First-principles data

formula, space group, system, functional, magnetic moment [μB/atom]
Se2 Te4 V3, P-6m2, -, DFT-r2SCAN, 0.34
Gd2Au2In, P4/mbm, -, HSEsol, 3.00
PdNi12Ag3, P4/mmm, -, DFT-r2SCAN, 0.50
neptunium monosulfide, Fm-3m, (001)-plane biaxial strain: +1.6%, DFT (LDA), 1.87